First-principles data

When the surface reaction cyclo[C(CHC)CHCCHCHCH](ads) → cyclo[C(CHC)CCCHCHCH](ads) + H(ads) on Ru(0001) is calculated with RPBE//rev-vdW-DF2 (remark: not checked against measurements), the surface reaction energy ΔE, each adsorbate in its own cell is -0.21 eV.

We ran RPBE//rev-vdW-DF2 on dissociation of adsorbed SiH₃OC(CH₃)(CHC(CH₃)(O)) into acac* and SiH₃* on Mo(321) (acac: acetylacetonate) (remark: not checked against measurements; a lower, chelated state may have been missed) and found that its surface reaction energy ΔE, each adsorbate in its own cell is -1.18 eV.